Simulation summary

Si(111):H with one H per top Si, etch step (*Si)2Si(OH)2 + H2O(g) + H2O(g) → (*Si)Si(OH)3 + *SiH + H2O(g) (H2O breaking the Si-Si back bond, with a second H2O as the proton's relay; once the site has reacted with 1 H2O), 1.15 nm² surface cell | HSE06-D3(BJ)//r²SCAN+rVV10 (remark: r2SCAN+rVV10 missed its lab check on barriers; a higher saddle may lie on the way; other bonds change too) | activation barrier from an intermediate 1.64 eV | transition-state energy relative to the separated reactants 0.53 eV | ETS − E_intermediate for the reverse step 1.44 eV
SiOCH model surface of methylated a-SiO2 (2.8 Si-CH3/nm², 1.4 OH/nm²), reaction OctPO3H2 → C8H18O3P* + H* (by O-H scission, opening one of the surface's Si-O bonds; OctPO3H2 = octylphosphonic acid), 2.90 nm² supercell | r²SCAN+rVV10 (remark: this method missed its lab check on barriers; one patch of a glass that a learned potential made; the slab may have a lower form) | activation barrier from the adsorbed state 1.44 eV | transition-state energy relative to the separated reactants -0.04 eV